Computed values

(010)-oriented orthorhombic NbTiO4 surface in Cmmm, thickness t = 3.4 Å; PBE; surface energy per unit area 0.93 J m⁻²